Task: estimate the r2SCAN result for an O atom (bonded to 2 In and 1 Zn; 3.24 Å from the defect) at interstitial H (charge -1; as H on metal; nearest metals Ga at 1.6 Å, In at 2.2 Å, Zn at 3.5 Å, Zn at 3.8 Å and In at 4.0 Å) in reduced-density amorphous InGaZnO<sub>4</sub> (ρ = 4.75 g cm⁻³) (remark: such values missed their lab check; a learned potential made the glass; usually not the lowest form at this charge).
Answer: C_Q(¹⁷O) 4.14 MHz and electric field gradient asymmetry parameter 0.51